{"compound": "rhombohedral F6NiRh", "space_group": "R-3", "system": "cell parameters taken from GeRhF6", "method": "DFT-LDA", "magnetic moment [μ_B/atom]": 0.37}
{"compound": "tetragonal CrZn3", "space_group": "I4/mmm", "method": "r²SCAN", "magnetic moment [μ_B/atom]": 0.85}
{"compound": "monoclinic HfNb2O8Ti", "space_group": "P2/m", "method": "GGA-PBEsol", "magnetic moment [μ_B/atom]": 0.10}
{"compound": "monoclinic Al2CLa2Mn2", "space_group": "C2/m", "system": "ferromagnetic", "method": "r²SCAN", "magnetic moment [μ_B/atom]": 0.54}
{"compound": "orthorhombic CoNi3Pd", "space_group": "Imm2", "method": "GGA-PBEsol", "magnetic moment [μ_B/atom]": 0.80}
{"compound": "tetragonal CuNNpO", "space_group": "P4/nmm", "method": "DFT-LDA", "magnetic moment [μ_B/atom]": 0.75}
{"compound": "tetragonal CuNpOSb", "space_group": "P4/nmm", "method": "r²SCAN", "magnetic moment [μ_B/atom]": 0.83}
{"compound": "FeCu3", "space_group": "I4/mmm", "system": "on the lattice of FeIr3", "method": "GGA-PBEsol", "magnetic moment [μ_B/atom]": 0.76}
{"compound": "DyCsSe2", "space_group": "R-3m", "system": "on the lattice of DyTlSe2", "method": "HISS", "magnetic moment [μ_B/atom]": 1.25}
{"compound": "monoclinic Au3CuRe", "space_group": "C2/c", "method": "HSE", "magnetic moment [μ_B/atom]": 0.51}
{"compound": "Ba3Ta2CrO9", "space_group": "P-3m1", "system": "+2% uniaxial strain along [0001], other dimensions held", "method": "GGA-PBEsol", "magnetic moment [μ_B/atom]": 0.13}
{"compound": "rhombohedral MoNi3", "space_group": "R-3m", "system": "cell parameters taken from MoPd3", "method": "HSEsol", "magnetic moment [μ_B/atom]": 0.65}
{"compound": "monoclinic CoCrRhSe4", "space_group": "Cm", "system": "up-up-down spin configuration", "method": "GGA-PBEsol", "magnetic moment [μ_B/atom]": 0.13}
{"compound": "tetragonal CoMn2Sc3", "space_group": "P4/mmm", "method": "DFT-LDA", "magnetic moment [μ_B/atom]": 0.66}
{"compound": "tetragonal O10RhSi4", "space_group": "P4/ncc", "method": "DD-r²SCANH", "magnetic moment [μ_B/atom]": 0.20}
{"compound": "hexagonal AuGd3In3Pt2", "space_group": "P-62m", "system": "cell parameters taken from La3Pt2AuIn3", "method": "PBEsol+U", "magnetic moment [μ_B/atom]": 2.44}
{"compound": "monoclinic Co3Nb2Ru7", "space_group": "Pm", "method": "GGA-PBEsol", "magnetic moment [μ_B/atom]": 0.05}
{"compound": "triclinic CrF6Pt", "space_group": "P-1", "system": "antiferromagnetic order between adjacent (010) planes", "method": "GGA-PBEsol", "magnetic moment [μ_B/atom]": 0.00}
{"compound": "tetragonal GaNi4Pt4", "space_group": "I4/mmm", "method": "HSEsol", "magnetic moment [μ_B/atom]": 0.46}
{"compound": "hexagonal FeTe", "space_group": "P63/mmc", "method": "WC", "magnetic moment [μ_B/atom]": 1.12}
{"compound": "hexagonal AsFeTi", "space_group": "P-62m", "method": "TM", "magnetic moment [μ_B/atom]": 0.67}
{"compound": "rhombohedral CrF6Li2Na", "space_group": "R-3", "system": "cell parameters taken from NaLi2MoF6", "method": "GGA-PBEsol", "magnetic moment [μ_B/atom]": 0.30}
{"compound": "rhombohedral BaFeO6Sc2", "space_group": "R-3", "method": "WC", "magnetic moment [μ_B/atom]": 0.20}
{"compound": "rhombohedral O12OsY6", "space_group": "R-3", "method": "GGA-PBEsol", "magnetic moment [μ_B/atom]": 0.11}
{"compound": "tetragonal Co2GePd2Si", "space_group": "P4mm", "method": "HISS", "magnetic moment [μ_B/atom]": 0.65}
{"compound": "trigonal Ca3FeNb2O9", "space_group": "P-3m1", "method": "sX-LDA", "magnetic moment [μ_B/atom]": 0.27}
{"compound": "Mn2CoAl3", "space_group": "P4/mmm", "system": "-1.5% biaxial strain in the (001) plane", "method": "r²SCAN-L", "magnetic moment [μ_B/atom]": 0.79}
{"compound": "rhombohedral F6SrV", "space_group": "R-3m", "system": "ferromagnetic", "method": "LDA+U", "magnetic moment [μ_B/atom]": 0.12}
{"compound": "monoclinic Cu2MnSSe3Si", "space_group": "Cm", "method": "PBEsol+U", "magnetic moment [μ_B/atom]": 0.62}
{"compound": "tetragonal As2BaMn2O", "space_group": "P4/mmm", "system": "up-up-down spin configuration", "method": "DFT-LDA", "magnetic moment [μ_B/atom]": 0.34}
{"compound": "monoclinic Ba3IrO6", "space_group": "C2/m", "method": "PBEsol0", "magnetic moment [μ_B/atom]": 0.30}
{"compound": "Fe2Te", "space_group": "C2/m", "method": "r²SCAN", "magnetic moment [μ_B/atom]": 1.91}